Relaxed structures from a DFT study of these cases:
- a 2-atom Fe cluster on bare GaN(10-10)
- a single Fe adatom on bare GaN(10-10)
- a 3-atom Fe cluster on bare GaN(10-10)
- a 4-atom Fe cluster on bare GaN(10-10)
- a 5-atom Fe cluster on bare GaN(10-10)
- a 6-atom Fe cluster on bare GaN(10-10)

They can include metastable forms and reference structures, such as a clean host or a free molecule. Learned potentials proposed many of the starting structures, and made any amorphous part.

A slab (Fe5Ga48N48, net moment 16 μB), relaxed in r2SCAN+rVV10 with the first 48 atoms held:
101
Lattice="10.8451 0 0 -4.9375 9.0948 0 0 0 27.6" pbc="T T F"
N 8.517 0.959 2
N 0.464 2.475 2
N 3.256 3.991 2
N 6.048 5.507 2
N -2.005 7.022 2
N 0.787 8.538 2
Ga 1.319 0.9 2.248
Ga 4.111 2.416 2.248
Ga 6.903 3.932 2.248
Ga -1.15 5.448 2.248
Ga 1.642 6.964 2.248
Ga 4.434 8.479 2.248
Ga 6.825 0.746 2.797
Ga -1.228 2.262 2.797
Ga 1.564 3.778 2.797
Ga 4.356 5.293 2.797
Ga -3.697 6.809 2.797
Ga -0.904 8.325 2.797
N 3.105 0.939 2.882
N 5.898 2.455 2.882
N -2.156 3.97 2.882
N 0.637 5.486 2.882
N 3.429 7.002 2.882
N -4.624 8.518 2.882
N 7.118 0.207 4.729
N -0.935 1.723 4.729
N 1.857 3.238 4.729
N 4.649 4.754 4.729
N -3.404 6.27 4.729
N -0.612 7.786 4.729
Ga -0.011 0.02 4.779
Ga 2.781 1.536 4.779
Ga 5.573 3.052 4.779
Ga -2.48 4.567 4.779
Ga 0.312 6.083 4.779
Ga 3.105 7.599 4.779
N 1.699 0.199 5.649
Ga 8.215 1.514 5.622
N 4.491 1.715 5.649
Ga 0.162 3.03 5.622
N 7.284 3.231 5.649
Ga 2.955 4.546 5.622
N -0.77 4.747 5.649
Ga 5.747 6.062 5.622
N 2.023 6.263 5.649
Ga -2.306 7.578 5.622
N 4.815 7.778 5.649
Ga 0.486 9.093 5.622
Ga 1.387 0.757 7.51
N 8.519 0.961 7.465
Ga 4.173 2.276 7.488
N 0.459 2.478 7.495
Ga 6.988 3.803 7.488
N 3.255 3.993 7.479
Ga -1.069 5.313 7.511
N 6.047 5.508 7.478
Ga 1.71 6.827 7.493
N -2.006 7.029 7.497
Ga 4.512 8.349 7.493
N 0.785 8.537 7.465
Ga 6.809 0.775 8.361
N 3.091 0.963 8.403
Ga 9.585 2.271 8.39
N 5.882 2.483 8.352
Ga 1.564 3.809 8.38
N -2.169 3.995 8.404
Ga 4.35 5.31 8.383
N 0.636 5.518 8.424
Ga 7.121 6.825 8.384
N 3.423 7.012 8.375
Ga -0.894 8.358 8.39
N 6.194 8.535 8.424
N 7.131 0.183 10.145
Ga 5.588 3.025 10.189
N 4.659 4.738 10.228
Ga 3.127 7.563 10.202
Ga 2.765 1.489 10.288
N 9.906 1.684 10.265
N 1.878 3.227 10.266
Ga -2.436 4.556 10.291
Ga 0.319 6.037 10.323
N 7.438 6.246 10.266
N -0.575 7.769 10.266
Ga -4.915 9.08 10.325
Ga 0.086 3.145 10.88
Ga -2.361 7.702 10.882
N 4.505 1.686 11.049
N 7.3 3.199 11.051
N 1.706 0.186 11.154
Ga 8.194 1.45 11.216
Ga 2.979 4.554 11.178
N -0.764 4.733 11.154
Ga 5.731 6.042 11.208
N 2.056 6.249 11.192
N 4.804 7.746 11.195
Ga 0.556 9.077 11.222
Fe 1.862 7.435 12.722
Fe 3.905 8.562 12.72
Fe 4.817 2.013 12.879
Fe 6.841 3.108 12.879
Fe 6.822 0.731 13.422

A slab (Fe5Ga48N48, net moment 16 μB), relaxed in r2SCAN+rVV10 with the first 48 atoms held:
101
Lattice="10.8451 0 0 -4.9375 9.0948 0 0 0 27.6" pbc="T T F"
N 8.517 0.959 2
N 0.464 2.475 2
N 3.256 3.991 2
N 6.048 5.507 2
N -2.005 7.022 2
N 0.787 8.538 2
Ga 1.319 0.9 2.248
Ga 4.111 2.416 2.248
Ga 6.903 3.932 2.248
Ga -1.15 5.448 2.248
Ga 1.642 6.964 2.248
Ga 4.434 8.479 2.248
Ga 6.825 0.746 2.797
Ga -1.228 2.262 2.797
Ga 1.564 3.778 2.797
Ga 4.356 5.293 2.797
Ga -3.697 6.809 2.797
Ga -0.904 8.325 2.797
N 3.105 0.939 2.882
N 5.898 2.455 2.882
N -2.156 3.97 2.882
N 0.637 5.486 2.882
N 3.429 7.002 2.882
N -4.624 8.518 2.882
N 7.118 0.207 4.729
N -0.935 1.723 4.729
N 1.857 3.238 4.729
N 4.649 4.754 4.729
N -3.404 6.27 4.729
N -0.612 7.786 4.729
Ga -0.011 0.02 4.779
Ga 2.781 1.536 4.779
Ga 5.573 3.052 4.779
Ga -2.48 4.567 4.779
Ga 0.312 6.083 4.779
Ga 3.105 7.599 4.779
N 1.699 0.199 5.649
Ga 8.215 1.514 5.622
N 4.491 1.715 5.649
Ga 0.162 3.03 5.622
N 7.284 3.231 5.649
Ga 2.955 4.546 5.622
N -0.77 4.747 5.649
Ga 5.747 6.062 5.622
N 2.023 6.263 5.649
Ga -2.306 7.578 5.622
N 4.815 7.778 5.649
Ga 0.486 9.093 5.622
Ga 1.396 0.757 7.512
N 8.525 0.959 7.481
Ga 4.177 2.285 7.493
N 0.476 2.482 7.487
Ga 6.979 3.807 7.492
N 3.256 3.993 7.464
Ga -1.072 5.307 7.51
N 6.042 5.507 7.472
Ga 1.719 6.814 7.508
N -2.019 7.016 7.49
Ga 4.519 8.332 7.509
N 0.782 8.533 7.481
Ga 6.823 0.752 8.338
N 3.107 0.967 8.415
Ga -1.227 2.286 8.35
N 5.897 2.461 8.385
Ga 1.574 3.825 8.386
N 8.668 3.983 8.414
Ga 4.324 5.338 8.378
N 0.616 5.515 8.408
Ga 7.103 6.826 8.389
N 3.405 7.044 8.39
Ga -0.925 8.343 8.351
N -4.637 8.548 8.41
Ga 5.57 3.081 10.198
N 1.885 3.235 10.245
N 4.633 4.744 10.167
N 7.136 0.179 10.252
Ga 2.748 1.515 10.304
N -0.916 1.692 10.262
Ga -2.428 4.58 10.299
Ga 0.371 6.036 10.345
N 7.439 6.241 10.26
Ga 3.156 7.507 10.331
N -0.595 7.759 10.26
Ga 5.907 9.036 10.352
Ga 5.373 0.097 10.89
Ga 8.167 1.615 10.884
Ga 0.118 3.17 10.88
Ga -2.394 7.705 10.88
N 1.706 0.198 11.144
N 2.035 6.254 11.14
N 4.827 7.737 11.134
N 4.507 1.719 11.155
N 7.287 3.226 11.168
Ga 2.954 4.617 11.248
N -0.763 4.737 11.152
Ga 5.696 6.067 11.209
Fe 4.367 2.891 12.697
Fe 6.498 4.008 12.79
Fe 4.736 5.335 13.469
Fe 2.841 4.097 13.847
Fe 5.079 3.483 14.823

A slab (Fe5Ga48N48, net moment 16 μB), relaxed in r2SCAN+rVV10 with the first 48 atoms held:
101
Lattice="10.8451 0 0 -4.9375 9.0948 0 0 0 27.6" pbc="T T F"
N 8.517 0.959 2
N 0.464 2.475 2
N 3.256 3.991 2
N 6.048 5.507 2
N -2.005 7.022 2
N 0.787 8.538 2
Ga 1.319 0.9 2.248
Ga 4.111 2.416 2.248
Ga 6.903 3.932 2.248
Ga -1.15 5.448 2.248
Ga 1.642 6.964 2.248
Ga 4.434 8.479 2.248
Ga 6.825 0.746 2.797
Ga -1.228 2.262 2.797
Ga 1.564 3.778 2.797
Ga 4.356 5.293 2.797
Ga -3.697 6.809 2.797
Ga -0.904 8.325 2.797
N 3.105 0.939 2.882
N 5.898 2.455 2.882
N -2.156 3.97 2.882
N 0.637 5.486 2.882
N 3.429 7.002 2.882
N -4.624 8.518 2.882
N 7.118 0.207 4.729
N -0.935 1.723 4.729
N 1.857 3.238 4.729
N 4.649 4.754 4.729
N -3.404 6.27 4.729
N -0.612 7.786 4.729
Ga -0.011 0.02 4.779
Ga 2.781 1.536 4.779
Ga 5.573 3.052 4.779
Ga -2.48 4.567 4.779
Ga 0.312 6.083 4.779
Ga 3.105 7.599 4.779
N 1.699 0.199 5.649
Ga 8.215 1.514 5.622
N 4.491 1.715 5.649
Ga 0.162 3.03 5.622
N 7.284 3.231 5.649
Ga 2.955 4.546 5.622
N -0.77 4.747 5.649
Ga 5.747 6.062 5.622
N 2.023 6.263 5.649
Ga -2.306 7.578 5.622
N 4.815 7.778 5.649
Ga 0.486 9.093 5.622
Ga 1.384 0.764 7.494
N 8.526 0.965 7.493
Ga 4.186 2.286 7.495
N 0.463 2.475 7.463
Ga 6.974 3.796 7.509
N 3.259 3.993 7.464
Ga -1.084 5.302 7.492
N 6.042 5.512 7.497
Ga 1.725 6.832 7.491
N -2.01 7.015 7.474
Ga 4.518 8.338 7.513
N 0.786 8.541 7.481
Ga 6.813 0.772 8.352
N 3.099 0.947 8.379
Ga -1.212 2.298 8.393
N 5.874 2.472 8.421
Ga 1.549 3.809 8.363
N -2.169 3.994 8.405
Ga 4.321 5.305 8.39
N 0.623 5.518 8.361
Ga -3.697 6.84 8.391
N 3.41 7.028 8.412
Ga -0.93 8.332 8.36
N -4.625 8.547 8.419
N 1.864 3.221 10.142
Ga 2.765 1.507 10.212
Ga 0.344 6.04 10.214
N -0.605 7.755 10.222
N 7.127 0.18 10.269
N -0.9 1.702 10.259
Ga 5.606 3.053 10.316
Ga 8.36 4.529 10.295
N 4.636 4.73 10.264
N -3.376 6.261 10.27
Ga 3.149 7.561 10.31
Ga 5.911 9.068 10.323
Ga 5.35 0.084 10.907
Ga 8.17 1.654 10.879
Ga 5.677 6.181 10.884
N -0.75 4.712 11.057
N 2.028 6.242 11.11
N 1.731 0.175 11.185
N 4.481 1.705 11.18
N 7.288 3.223 11.151
Ga 2.925 4.462 11.247
Ga -2.281 7.573 11.245
N 4.822 7.768 11.156
Ga 0.237 3.004 11.251
Fe 1.473 1.394 12.716
Fe 3.573 2.54 12.734
Fe -0.449 5.03 12.897
Fe 1.623 6.016 12.956
Fe 1.53 3.702 13.508

A slab (Fe5Ga48N48, net moment 16 μB), relaxed in r2SCAN+rVV10 with the first 48 atoms held:
101
Lattice="10.8451 0 0 -4.9375 9.0948 0 0 0 27.6" pbc="T T F"
N 8.517 0.959 2
N 0.464 2.475 2
N 3.256 3.991 2
N 6.048 5.507 2
N -2.005 7.022 2
N 0.787 8.538 2
Ga 1.319 0.9 2.248
Ga 4.111 2.416 2.248
Ga 6.903 3.932 2.248
Ga -1.15 5.448 2.248
Ga 1.642 6.964 2.248
Ga 4.434 8.479 2.248
Ga 6.825 0.746 2.797
Ga -1.228 2.262 2.797
Ga 1.564 3.778 2.797
Ga 4.356 5.293 2.797
Ga -3.697 6.809 2.797
Ga -0.904 8.325 2.797
N 3.105 0.939 2.882
N 5.898 2.455 2.882
N -2.156 3.97 2.882
N 0.637 5.486 2.882
N 3.429 7.002 2.882
N -4.624 8.518 2.882
N 7.118 0.207 4.729
N -0.935 1.723 4.729
N 1.857 3.238 4.729
N 4.649 4.754 4.729
N -3.404 6.27 4.729
N -0.612 7.786 4.729
Ga -0.011 0.02 4.779
Ga 2.781 1.536 4.779
Ga 5.573 3.052 4.779
Ga -2.48 4.567 4.779
Ga 0.312 6.083 4.779
Ga 3.105 7.599 4.779
N 1.699 0.199 5.649
Ga 8.215 1.514 5.622
N 4.491 1.715 5.649
Ga 0.162 3.03 5.622
N 7.284 3.231 5.649
Ga 2.955 4.546 5.622
N -0.77 4.747 5.649
Ga 5.747 6.062 5.622
N 2.023 6.263 5.649
Ga -2.306 7.578 5.622
N 4.815 7.778 5.649
Ga 0.486 9.093 5.622
Ga 1.386 0.758 7.509
N 8.518 0.96 7.466
Ga 4.171 2.276 7.487
N 0.46 2.479 7.494
Ga 6.988 3.805 7.487
N 3.257 3.994 7.478
Ga -1.068 5.314 7.509
N 6.045 5.507 7.478
Ga 1.71 6.827 7.493
N -2.006 7.028 7.494
Ga 4.512 8.349 7.493
N 0.785 8.537 7.466
N 5.883 2.482 8.349
Ga 6.809 0.774 8.361
N 3.091 0.961 8.399
Ga 9.586 2.272 8.386
Ga 1.566 3.811 8.38
N -2.166 3.995 8.4
Ga 4.347 5.31 8.391
N 0.636 5.52 8.423
Ga 7.119 6.826 8.38
N 3.423 7.013 8.373
Ga -0.896 8.357 8.386
N 6.193 8.536 8.423
N 7.134 0.177 10.15
Ga 5.582 3.036 10.179
N 4.654 4.744 10.236
Ga 3.131 7.552 10.201
Ga 2.757 1.494 10.281
N 9.905 1.682 10.264
N 1.875 3.229 10.256
Ga -2.432 4.565 10.282
Ga 0.326 6.037 10.323
N 7.439 6.25 10.256
N -0.575 7.768 10.264
Ga -4.917 9.079 10.323
Ga 0.088 3.146 10.876
Ga -2.363 7.703 10.875
N 4.504 1.687 11.033
N 7.3 3.206 11.034
N 1.707 0.188 11.152
Ga 8.19 1.462 11.207
Ga 2.982 4.53 11.224
N -0.763 4.734 11.153
Ga 5.745 6.031 11.227
N 2.059 6.248 11.198
N 4.806 7.742 11.199
Ga 0.544 9.086 11.207
Fe 1.876 7.448 12.713
Fe 3.899 8.547 12.714
Fe 4.808 2.047 12.853
Fe 6.828 3.144 12.855
Fe 6.816 0.765 13.407

A slab (Fe5Ga48N48, net moment 16 μB), relaxed in r2SCAN+rVV10 with the first 48 atoms held:
101
Lattice="10.8451 0 0 -4.9375 9.0948 0 0 0 27.6" pbc="T T F"
N 8.517 0.959 2
N 0.464 2.475 2
N 3.256 3.991 2
N 6.048 5.507 2
N -2.005 7.022 2
N 0.787 8.538 2
Ga 1.319 0.9 2.248
Ga 4.111 2.416 2.248
Ga 6.903 3.932 2.248
Ga -1.15 5.448 2.248
Ga 1.642 6.964 2.248
Ga 4.434 8.479 2.248
Ga 6.825 0.746 2.797
Ga -1.228 2.262 2.797
Ga 1.564 3.778 2.797
Ga 4.356 5.293 2.797
Ga -3.697 6.809 2.797
Ga -0.904 8.325 2.797
N 3.105 0.939 2.882
N 5.898 2.455 2.882
N -2.156 3.97 2.882
N 0.637 5.486 2.882
N 3.429 7.002 2.882
N -4.624 8.518 2.882
N 7.118 0.207 4.729
N -0.935 1.723 4.729
N 1.857 3.238 4.729
N 4.649 4.754 4.729
N -3.404 6.27 4.729
N -0.612 7.786 4.729
Ga -0.011 0.02 4.779
Ga 2.781 1.536 4.779
Ga 5.573 3.052 4.779
Ga -2.48 4.567 4.779
Ga 0.312 6.083 4.779
Ga 3.105 7.599 4.779
N 1.699 0.199 5.649
Ga 8.215 1.514 5.622
N 4.491 1.715 5.649
Ga 0.162 3.03 5.622
N 7.284 3.231 5.649
Ga 2.955 4.546 5.622
N -0.77 4.747 5.649
Ga 5.747 6.062 5.622
N 2.023 6.263 5.649
Ga -2.306 7.578 5.622
N 4.815 7.778 5.649
Ga 0.486 9.093 5.622
Ga 1.408 0.759 7.52
N 8.519 0.963 7.464
Ga 4.166 2.271 7.484
N 0.45 2.468 7.494
Ga 6.998 3.805 7.484
N 3.254 3.994 7.482
Ga -1.089 5.306 7.52
N 6.06 5.511 7.473
Ga 1.7 6.828 7.487
N -2.003 7.033 7.503
Ga 4.516 8.356 7.488
N 0.78 8.536 7.465
N 5.886 2.476 8.318
Ga 4.359 5.337 8.344
Ga 6.813 0.764 8.369
N 3.107 0.979 8.447
Ga 9.569 2.275 8.401
Ga 1.547 3.792 8.352
N 8.659 3.994 8.444
N 0.627 5.506 8.41
Ga 7.131 6.82 8.4
N 3.416 7.019 8.354
Ga -0.892 8.367 8.407
N 6.21 8.535 8.402
N 7.118 0.195 10.149
Ga 5.588 3.029 10.115
N 4.679 4.752 10.207
Ga 3.1 7.616 10.177
Ga 0.043 0.019 10.275
N 9.9 1.695 10.267
N 1.881 3.197 10.271
Ga 0.266 6.052 10.287
N 7.432 6.231 10.285
N -0.581 7.796 10.286
Ga 2.854 1.488 10.387
Ga 8.353 4.509 10.383
Ga 0.077 3.148 10.886
Ga 2.929 4.639 10.863
Ga -2.37 7.694 10.896
N 2.036 6.241 11.1
N 4.807 7.761 11.055
N 1.71 0.19 11.156
N 4.575 1.763 11.205
N 7.226 3.168 11.169
N -0.772 4.735 11.156
Ga 5.721 6.085 11.232
Ga 8.202 1.427 11.291
Ga 0.572 9.093 11.314
Fe 6.002 2.359 12.475
Fe 1.721 7.181 12.765
Fe 4.308 8.425 12.779
Fe 7.177 0.255 13.344
Fe 3.126 7.487 14.598

A slab (Fe5Ga48N48, net moment 16 μB), relaxed in r2SCAN+rVV10 with the first 48 atoms held:
101
Lattice="10.8451 0 0 -4.9375 9.0948 0 0 0 27.6" pbc="T T F"
N 8.517 0.959 2
N 0.464 2.475 2
N 3.256 3.991 2
N 6.048 5.507 2
N -2.005 7.022 2
N 0.787 8.538 2
Ga 1.319 0.9 2.248
Ga 4.111 2.416 2.248
Ga 6.903 3.932 2.248
Ga -1.15 5.448 2.248
Ga 1.642 6.964 2.248
Ga 4.434 8.479 2.248
Ga 6.825 0.746 2.797
Ga -1.228 2.262 2.797
Ga 1.564 3.778 2.797
Ga 4.356 5.293 2.797
Ga -3.697 6.809 2.797
Ga -0.904 8.325 2.797
N 3.105 0.939 2.882
N 5.898 2.455 2.882
N -2.156 3.97 2.882
N 0.637 5.486 2.882
N 3.429 7.002 2.882
N -4.624 8.518 2.882
N 7.118 0.207 4.729
N -0.935 1.723 4.729
N 1.857 3.238 4.729
N 4.649 4.754 4.729
N -3.404 6.27 4.729
N -0.612 7.786 4.729
Ga -0.011 0.02 4.779
Ga 2.781 1.536 4.779
Ga 5.573 3.052 4.779
Ga -2.48 4.567 4.779
Ga 0.312 6.083 4.779
Ga 3.105 7.599 4.779
N 1.699 0.199 5.649
Ga 8.215 1.514 5.622
N 4.491 1.715 5.649
Ga 0.162 3.03 5.622
N 7.284 3.231 5.649
Ga 2.955 4.546 5.622
N -0.77 4.747 5.649
Ga 5.747 6.062 5.622
N 2.023 6.263 5.649
Ga -2.306 7.578 5.622
N 4.815 7.778 5.649
Ga 0.486 9.093 5.622
Ga 1.4 0.78 7.494
N 8.513 0.959 7.464
Ga 4.196 2.277 7.525
N 0.466 2.478 7.464
Ga 6.957 3.779 7.482
N 3.238 3.983 7.496
Ga -1.052 5.319 7.482
N 6.037 5.501 7.477
Ga 1.711 6.816 7.524
N -1.994 7.029 7.477
Ga 4.491 8.346 7.495
N 0.804 8.55 7.497
N -2.165 3.988 8.303
Ga -3.718 6.849 8.307
Ga 6.85 0.79 8.418
N 3.089 0.959 8.421
Ga -1.234 2.274 8.383
N 5.897 2.491 8.442
Ga 1.514 3.782 8.416
Ga 4.329 5.309 8.36
N 0.606 5.507 8.441
N 3.419 7.026 8.418
Ga -0.903 8.357 8.36
N -4.636 8.541 8.375
Ga -2.454 4.52 10.098
Ga -0.028 0.054 10.215
N -0.937 1.73 10.167
N -3.39 6.246 10.184
N 7.157 0.221 10.291
Ga 2.825 1.556 10.318
N 1.826 3.214 10.288
N 4.666 4.713 10.268
Ga 3.062 7.572 10.315
N -0.587 7.75 10.269
Ga 5.643 3.009 10.379
Ga 0.308 6.001 10.379
Ga 5.379 0.137 10.901
Ga 2.863 4.659 10.899
Ga 5.704 6.149 10.884
Ga -2.359 7.665 10.883
N 1.712 0.177 11.128
N 4.826 7.751 11.115
N 4.508 1.712 11.157
N 7.353 3.289 11.185
N -0.858 4.72 11.184
N 2.014 6.247 11.155
Ga 8.308 1.515 11.382
Ga 0.118 2.956 11.38
Fe 8.695 3.957 12.479
Fe 0.902 0.851 12.793
Fe 4.706 8.801 12.766
Fe -1.024 1.933 13.489
Fe 10.698 0.134 14.8

A slab (Fe5Ga48N48, net moment 14.2 μB), relaxed in PBEsol with the first 48 atoms held:
101
Lattice="10.8451 0 0 -4.9375 9.0948 0 0 0 27.6" pbc="T T F"
N 8.517 0.959 2
N 0.464 2.475 2
N 3.256 3.991 2
N 6.048 5.507 2
N -2.005 7.022 2
N 0.787 8.538 2
Ga 1.319 0.9 2.248
Ga 4.111 2.416 2.248
Ga 6.903 3.932 2.248
Ga -1.15 5.448 2.248
Ga 1.642 6.964 2.248
Ga 4.434 8.479 2.248
Ga 6.825 0.746 2.797
Ga -1.228 2.262 2.797
Ga 1.564 3.778 2.797
Ga 4.356 5.293 2.797
Ga -3.697 6.809 2.797
Ga -0.904 8.325 2.797
N 3.105 0.939 2.882
N 5.898 2.455 2.882
N -2.156 3.97 2.882
N 0.637 5.486 2.882
N 3.429 7.002 2.882
N -4.624 8.518 2.882
N 7.118 0.207 4.729
N -0.935 1.723 4.729
N 1.857 3.238 4.729
N 4.649 4.754 4.729
N -3.404 6.27 4.729
N -0.612 7.786 4.729
Ga -0.011 0.02 4.779
Ga 2.781 1.536 4.779
Ga 5.573 3.052 4.779
Ga -2.48 4.567 4.779
Ga 0.312 6.083 4.779
Ga 3.105 7.599 4.779
N 1.699 0.199 5.649
Ga 8.215 1.514 5.622
N 4.491 1.715 5.649
Ga 0.162 3.03 5.622
N 7.284 3.231 5.649
Ga 2.955 4.546 5.622
N -0.77 4.747 5.649
Ga 5.747 6.062 5.622
N 2.023 6.263 5.649
Ga -2.306 7.578 5.622
N 4.815 7.778 5.649
Ga 0.486 9.093 5.622
Ga 1.386 0.764 7.498
N 8.525 0.964 7.501
Ga 4.188 2.285 7.498
N 0.459 2.472 7.463
Ga 6.977 3.792 7.515
N 3.261 3.993 7.465
Ga -1.086 5.307 7.495
N 6.04 5.508 7.502
Ga 1.725 6.834 7.495
N -2.012 7.02 7.482
Ga 4.516 8.336 7.518
N 0.787 8.542 7.485
Ga 1.541 3.819 8.343
Ga 6.813 0.768 8.37
N 3.101 0.949 8.392
Ga -1.213 2.297 8.403
N 5.875 2.471 8.433
N -2.165 3.997 8.42
Ga 4.321 5.301 8.403
N 0.616 5.526 8.371
Ga -3.702 6.835 8.392
N 3.409 7.024 8.425
Ga -0.922 8.336 8.37
N -4.625 8.548 8.433
N 1.853 3.232 10.114
Ga 2.778 1.536 10.22
Ga 0.347 6.032 10.239
N -0.6 7.752 10.238
N 7.131 0.167 10.282
N -0.896 1.707 10.282
Ga 5.618 3.047 10.332
Ga 8.365 4.512 10.317
N 4.636 4.717 10.283
N -3.375 6.247 10.28
Ga 3.155 7.551 10.328
Ga 5.89 9.066 10.334
Ga 8.166 1.646 10.893
Ga 5.673 6.174 10.897
Ga 5.37 0.059 10.991
N -0.748 4.705 11.101
N 2.044 6.217 11.126
N 1.722 0.18 11.189
N 4.496 1.703 11.204
Ga 0.265 3.001 11.245
N 7.292 3.217 11.179
Ga 2.923 4.42 11.25
Ga -2.297 7.59 11.182
N 4.824 7.762 11.181
Fe 1.602 1.372 12.631
Fe 3.51 2.446 12.655
Fe -0.338 4.971 12.892
Fe 1.599 5.921 12.904
Fe 1.584 3.656 13.497

A slab (Fe5Ga48N48, net moment 14.3 μB), relaxed in rev-vdW-DF2 with the first 48 atoms held:
101
Lattice="10.8451 0 0 -4.9375 9.0948 0 0 0 27.6" pbc="T T F"
N 8.517 0.959 2
N 0.464 2.475 2
N 3.256 3.991 2
N 6.048 5.507 2
N -2.005 7.022 2
N 0.787 8.538 2
Ga 1.319 0.9 2.248
Ga 4.111 2.416 2.248
Ga 6.903 3.932 2.248
Ga -1.15 5.448 2.248
Ga 1.642 6.964 2.248
Ga 4.434 8.479 2.248
Ga 6.825 0.746 2.797
Ga -1.228 2.262 2.797
Ga 1.564 3.778 2.797
Ga 4.356 5.293 2.797
Ga -3.697 6.809 2.797
Ga -0.904 8.325 2.797
N 3.105 0.939 2.882
N 5.898 2.455 2.882
N -2.156 3.97 2.882
N 0.637 5.486 2.882
N 3.429 7.002 2.882
N -4.624 8.518 2.882
N 7.118 0.207 4.729
N -0.935 1.723 4.729
N 1.857 3.238 4.729
N 4.649 4.754 4.729
N -3.404 6.27 4.729
N -0.612 7.786 4.729
Ga -0.011 0.02 4.779
Ga 2.781 1.536 4.779
Ga 5.573 3.052 4.779
Ga -2.48 4.567 4.779
Ga 0.312 6.083 4.779
Ga 3.105 7.599 4.779
N 1.699 0.199 5.649
Ga 8.215 1.514 5.622
N 4.491 1.715 5.649
Ga 0.162 3.03 5.622
N 7.284 3.231 5.649
Ga 2.955 4.546 5.622
N -0.77 4.747 5.649
Ga 5.747 6.062 5.622
N 2.023 6.263 5.649
Ga -2.306 7.578 5.622
N 4.815 7.778 5.649
Ga 0.486 9.093 5.622
Ga 1.386 0.759 7.515
N 8.524 0.964 7.516
Ga 4.192 2.282 7.515
N 0.459 2.473 7.48
Ga 6.978 3.79 7.534
N 3.261 3.994 7.482
Ga -1.086 5.302 7.512
N 6.042 5.511 7.517
Ga 1.728 6.831 7.511
N -2.011 7.02 7.496
Ga 4.519 8.333 7.537
N 0.786 8.542 7.499
Ga 6.813 0.763 8.405
N 3.101 0.947 8.421
Ga -1.213 2.291 8.436
Ga 1.547 3.809 8.383
Ga 4.326 5.299 8.435
N 0.619 5.521 8.402
Ga -3.695 6.833 8.433
Ga -0.921 8.329 8.409
N 5.875 2.472 8.472
N -2.166 3.996 8.458
N 3.41 7.025 8.463
N -4.625 8.548 8.472
N 1.857 3.224 10.174
N 7.127 0.171 10.33
Ga 2.783 1.515 10.261
N -0.895 1.707 10.33
N 4.636 4.719 10.331
Ga 0.344 6.038 10.271
N -3.373 6.257 10.33
N -0.607 7.757 10.287
Ga 5.617 3.041 10.385
Ga 8.363 4.518 10.368
Ga 3.156 7.553 10.38
Ga 5.902 9.061 10.388
Ga 8.17 1.639 10.982
Ga 5.682 6.169 10.987
Ga 5.371 0.047 11.086
N -0.744 4.713 11.164
N 2.035 6.22 11.191
N 1.726 0.194 11.271
N 4.482 1.707 11.282
Ga 0.254 3.008 11.303
N 7.29 3.223 11.255
Ga 2.924 4.431 11.308
Ga -2.281 7.565 11.329
N 4.822 7.768 11.258
Fe 1.589 1.379 12.748
Fe 3.513 2.459 12.768
Fe -0.395 5.056 12.978
Fe 1.584 5.976 12.995
Fe 1.556 3.69 13.595

A slab (Fe5Ga48N48, net moment 14.1 μB), relaxed in PBEsol with the first 48 atoms held:
101
Lattice="10.8451 0 0 -4.9375 9.0948 0 0 0 27.6" pbc="T T F"
N 8.517 0.959 2
N 0.464 2.475 2
N 3.256 3.991 2
N 6.048 5.507 2
N -2.005 7.022 2
N 0.787 8.538 2
Ga 1.319 0.9 2.248
Ga 4.111 2.416 2.248
Ga 6.903 3.932 2.248
Ga -1.15 5.448 2.248
Ga 1.642 6.964 2.248
Ga 4.434 8.479 2.248
Ga 6.825 0.746 2.797
Ga -1.228 2.262 2.797
Ga 1.564 3.778 2.797
Ga 4.356 5.293 2.797
Ga -3.697 6.809 2.797
Ga -0.904 8.325 2.797
N 3.105 0.939 2.882
N 5.898 2.455 2.882
N -2.156 3.97 2.882
N 0.637 5.486 2.882
N 3.429 7.002 2.882
N -4.624 8.518 2.882
N 7.118 0.207 4.729
N -0.935 1.723 4.729
N 1.857 3.238 4.729
N 4.649 4.754 4.729
N -3.404 6.27 4.729
N -0.612 7.786 4.729
Ga -0.011 0.02 4.779
Ga 2.781 1.536 4.779
Ga 5.573 3.052 4.779
Ga -2.48 4.567 4.779
Ga 0.312 6.083 4.779
Ga 3.105 7.599 4.779
N 1.699 0.199 5.649
Ga 8.215 1.514 5.622
N 4.491 1.715 5.649
Ga 0.162 3.03 5.622
N 7.284 3.231 5.649
Ga 2.955 4.546 5.622
N -0.77 4.747 5.649
Ga 5.747 6.062 5.622
N 2.023 6.263 5.649
Ga -2.306 7.578 5.622
N 4.815 7.778 5.649
Ga 0.486 9.093 5.622
Ga 1.405 0.76 7.528
N 8.524 0.965 7.464
Ga 4.166 2.265 7.486
N 0.446 2.468 7.509
Ga 6.999 3.804 7.485
N 3.244 3.986 7.485
Ga -1.08 5.298 7.529
N 6.06 5.515 7.484
Ga 1.701 6.828 7.498
N -1.989 7.033 7.509
Ga 4.516 8.357 7.497
N 0.78 8.536 7.465
N 5.884 2.482 8.322
Ga 4.337 5.332 8.321
Ga 6.814 0.768 8.358
Ga 9.568 2.267 8.426
Ga 1.541 3.794 8.376
N 0.627 5.512 8.433
Ga -3.697 6.838 8.376
N 3.42 7.022 8.382
Ga -0.882 8.369 8.424
N 6.203 8.54 8.435
N 3.106 0.975 8.452
N 8.657 3.989 8.454
N 7.123 0.199 10.129
Ga 5.585 3.03 10.127
N 4.654 4.748 10.209
Ga 3.093 7.621 10.222
Ga 0.049 0.041 10.331
N 9.874 1.692 10.319
N 1.879 3.192 10.289
Ga 0.263 6.048 10.329
N -3.376 6.228 10.289
N -0.565 7.801 10.318
Ga 2.861 1.488 10.388
Ga 8.363 4.476 10.389
Ga 0.074 3.145 10.918
Ga 2.908 4.633 10.934
Ga 5.702 6.147 10.939
Ga -2.353 7.715 10.918
N 2.018 6.243 11.148
N 4.834 7.773 11.148
N 1.726 0.202 11.184
N 4.579 1.769 11.19
N 7.192 3.189 11.194
N -0.783 4.729 11.182
Ga 5.538 0.004 11.322
Ga 8.151 1.418 11.325
Fe 6.001 2.271 12.469
Fe 1.953 7.304 12.731
Fe 3.978 8.396 12.735
Fe 7.011 0.403 13.38
Fe 3.009 7.768 14.696
